First-principles data

PET-OMAD-S (machine-learned potential) predicts that the (11-20) surface of trigonal InAl2As3 (P3m1, no. 156) (d_slab = 4.2 Å) has a surface energy of 0.58 J/m2.